Computed values

HSE06 gives a (100)-oriented surface of Ta6VFe (I4/mmm) (slab thickness = 6.7 Å) (remark: doubtful: it includes the strain energy of another functional's geometry) a surface energy of 2.9 J/m².
HISS predicts that a (110)-oriented surface of half-Heusler ZrRuSb (slab thickness = 11.1 Å) (remark: doubtful: it includes the strain energy of another functional's geometry) has a surface energy of 1.4 J/m².